PBEsol run on HfAuAl (space group P-62m), (10-10) surface, 17.5 Å film finished: surface energy σ = 2.12 J/m^2
HSE06 run on ST12 Ge, (100) surface plane, H-terminated 5.9 Å slab finished: electron affinity (EA) = 3.49 eV
r²SCAN+rVV10 run on CoFe₂Ni₃ (space group Cmmm, orthorhombic), (010) surface plane, film thickness 15.7 Å finished: vacuum work function = 4.80 eV
PBEsol run on CaGa₂Ge₂Sr₂ (space group Immm, orthorhombic) finished: density of states within about 0.2 eV of the Fermi energy = 0.290 states/eV per atom, polycrystalline shear modulus in the Voigt-Reuss-Hill approximation = 30.87 GPa, modulus of elasticity (Hill average) = 75.47 GPa, Poisson's ratio (Voigt–Reuss–Hill average) = 0.222, isotropic aggregate VP = 4.332 km/s, vt (polycrystal) = 2.588 km/s
vdW-DF3-opt1 run on KTe₂Tl (space group I4/mcm, tetragonal) finished: atomic volume = 33.3 A^3/atom
PBEsol run on Se₆Sn₂Te, free-standing 2D crystal finished: electron affinity (EA) = 5.04 eV
LDA run on KCNS (space group Pbcm), neutral K vacancy, 32-atom cell, from the pure elements (remark: doubtful: it includes the strain energy of another functional's geometry) finished: formation enthalpy = 4.20 eV
HSE12s run on Al₂In₃N₂P₃ (space group Imm2, orthorhombic), (100) surface plane, film thickness 3.8 Å finished: ionization potential = 5.54 eV
PET-OMAD-S (machine-learned potential) run on KGeH3 (space group P21/m) finished: E_form = -0.15 eV atom⁻¹
HSE06 run on Ga₅NSr₆ (space group R-3c, rhombohedral), neutral missing Sr atom, supercell size: 24 atoms finished: density of states within about 0.4 eV of the Fermi energy = 0.320 states/eV per atom
PBEsol run on Co₃U (space group C2/m, monoclinic), Ni-on-Co substitution (site 1 of 3), 1 in every 27 substituted finished: substitution energy = 0.00 eV
MACE-MPA-0 (machine-learned potential) run on Ba3Ca3As2P4 (space group P-62m), Ga substituting for As, 1 in 6 finished: substitution energy = 1.71 eV
MACE-MPA-0 (machine-learned potential) run on FeIn₂Ni₅Pt₈ (space group Fmmm, orthorhombic) finished: E_form = -0.21 eV atom⁻¹
PET-MAD-S 1.6 (machine-learned potential) run on RuSi₂Ta₂ (space group C2/m, monoclinic), Ge-on-Si substitution, 1 in every 12 substituted finished: substitution energy = 0.91 eV
r²SCAN+D3(BJ)-ATM run on HfZr3Pt4Ga2Bi2 (space group C2) finished: atomic volume = 21.1 A^3/atom
HISS run on ordered GeS₀.₅Te₀.₅ (space group Pmc2₁, orthorhombic), free-standing 2D crystal, 2-layer slab (remark: doubtful) finished: ionization potential = 4.61 eV
HSE06 run on PbS₂Sn (space group C2/m, monoclinic), neutral missing Sn atom (site 1 of 3), relative to the pure elements, supercell of 48 atoms (remark: doubtful: it includes the strain energy of another functional's geometry) finished: formation enthalpy = 0.84 eV
LDA run on alpha-Si3N4 (space group P31c), Zn substituting for Si (site 1 of 2), 1 in 12 (remark: doubtful: it includes the strain energy of another functional's geometry) finished: substitution energy = 6.48 eV
PBEsol run on Hf2Ge (space group I4/mcm), (101) surface, 8.2 Å film finished: surface energy σ = 2.20 J/m^2
HISS run on CoHfRhSc (space group F-43m, cubic) finished: calculated band gap = 0.00 eV
PBEsol run on CaFe₂PSi, thin film exposing the (100) face, roughly 8 Å in thickness, outermost Ca sites occupied by Y (remark: doubtful: the cells may differ in a second way, such as a distortion that only some of them made, so their differences needn't come from the stated change) finished: vacuum work function = 4.29 eV
LAK run on Al₂Au₅Mg (space group Cmmm, orthorhombic) (remark: doubtful: it includes the strain energy of another functional's geometry) finished: alloy formation enthalpy from the I4/mmm parent compounds Mg₃Al and Au₃Al = -174.0 meV per atom
r2SCAN run on SiSn (space group Pnnm), (110) surface, 9.8 Å film, hydrogen-capped finished: ionization potential = 4.89 eV
PBEsol run on HgZn4S3Te2 (space group Cm) finished: direction-averaged hole mass mh (harmonic mean) = 0.195 mₑ, polycrystalline shear modulus in the Voigt-Reuss-Hill approximation = 25.63 GPa, modulus of elasticity (Hill average) = 67.51 GPa, Poisson's ratio (Voigt–Reuss–Hill average) = 0.317, isotropic aggregate VP = 4.076 km/s